At the DFT (PBEsol) level, Cr4Ru [I4/m] shows a formation energy from the elements of 0.07 eV/atom.
According to DFT (PBEsol), V3NiIr2 [C2/m] has a formation energy from the elements of -0.43 eV/atom.
According to rev-vdW-DF2, Ti₄Hf₃C₃N₄ [I4mm] (remark: doubtful: it includes the strain energy of another functional's geometry) has a formation energy from the elements of -1.61 eV/atom.
According to r2SCAN meta-GGA, CaScSb [I4/mmm] has a formation energy from the elements of -0.97 eV/atom.
According to HSE06 hybrid DFT, Ba₂CaB₂Se₅S [P1] has a formation energy from the elements of -1.34 eV/atom.
At the r2SCAN meta-GGA level, Y₂Fe₃Al [P6₃/mmc] shows a formation energy from the elements of -0.09 eV/atom.
At the DFT (PBEsol) level, ordered Si₀.₅Ge₀.₅ [P2₁] shows a formation energy from the elements of 0.13 eV/atom.
At the HSE06 hybrid DFT level, ordered Sc₂S₀.₅Te₂.₅ [C2/m] (remark: doubtful: it includes the strain energy of another functional's geometry) shows a formation energy from the elements of -1.47 eV/atom.
According to PET-OMat-S (machine-learned potential), NbIr4Al5 [P4/mmm] has a formation energy from the elements of -0.82 eV/atom.
According to PET-MAD-S 1.6 (machine-learned potential), ordered Hf₀.₅Zr₀.₅Re₂ [P6₃mc] has a formation energy from the elements of -0.42 eV/atom.
At the HSE06 hybrid DFT level, Sc₅Sb₄S [I4/mmm] (remark: doubtful: it includes the strain energy of another functional's geometry) shows a formation energy from the elements of -1.27 eV/atom.
According to r2SCAN meta-GGA, copper(II) niobate [P1̄] (remark: not the ground state) has a formation energy from the elements of -2.39 eV/atom.
According to MACE-MPA-0 (machine-learned potential), Ta3Mo2Rh [P4/mmm] has a formation energy from the elements of -0.30 eV/atom.
At the r²SCAN+rVV10 level, α-nickel(II) molybdate [C2/m] shows a formation energy from the elements of -1.86 eV/atom. Experiment gives it a formation enthalpy of -251.3 kcal/mol (298 K).
At the DFT (PBEsol) level, YIrGe [Pnma] shows a formation energy from the elements of -0.97 eV/atom.
At the HSE06 hybrid DFT level, HfTa₂WC₄ [R3m] shows a formation energy from the elements of -0.61 eV/atom.